Calculated properties

At the RPBE level, BaGa3AlThN6 in #1 (compare: mixture) shows a bandgap computed using the RPBE functional of 1.94 eV.